We ran r2SCAN-D4//ωB97X-D3(BJ) on the gas-phase silylation Nb(CH3O)5 + Si2H6 → Nb(CH3O)4(SiH3) + SiH3OCH3 (remark: not checked against measurements) and found that its enthalpy change from reactants to products at 298 K is 35.5 kJ mol⁻¹. When cyclo[C(CHCH₃)CHCHCHCH]* → cyclo[C(CHCH₂)CHCHCHCH]* + H* on Rh(111) is calculated with harmonic transition-state theory on rev-vdW-DF2 (remark: this method missed its lab check on barriers), the log₁₀ of the forward rate constant kf (s⁻¹) at 200 °C is 7.4, the log₁₀ of the forward rate constant kf (s⁻¹) at 300 °C is 8.3, the log₁₀ of the forward rate constant kf (s⁻¹) at 400 °C is 9.0, the log10 kb (s⁻¹ per site, unit coverages) at 300 °C is 6.5 and the log10 of the reaction probability per gas-surface collision at 300 °C is 0.0.